Formula, Symmetry, Theory, Mean interlayer spacing ⟨d⟩ [Å]
monoclinic GeAs, C2/m, r²SCAN+D3(BJ), 6.698
SnPtS4, P2/m, PBE+D3(BJ), 5.300
HfSnSe2Te2, Pm, PBE+D3(BJ), 6.454
In3GaTe2Se2, Cm, PBE+D3(BJ), 8.475